Formula & Case & Functional & Remark & Energy of formation of a Si vacancy [eV] & Self-interstitial formation energy E$_f$^SIA of Si [eV] \\
\hline
Si self-diffusion along the Σ9 (114)[1-10] symmetric tilt grain boundary in diamond-cubic Si & charge 0 & r²SCAN & not checked against measurements & 2.79 & 2.36 \\